Formula, Theory, Remark, Activation barrier from the adsorbed reactant [eV]
the reaction Al(CH3CH(CH3)O)(N(CH3)2)* → Al(N(CH3)2)* + CH3CH(CH3)O* on Al-terminated γ-TiAl(110), rev-vdW-DF2, this method missed its lab check, 0.85
H transfer from adsorbed CH2 to the Ni/Si-terminated NiSi(010) surface (unit cell with b < a < c) to give CH* and H*, r2SCAN+rVV10//rev-vdW-DF2, the same calculation in rev-vdW-DF2 missed its lab check, 0.87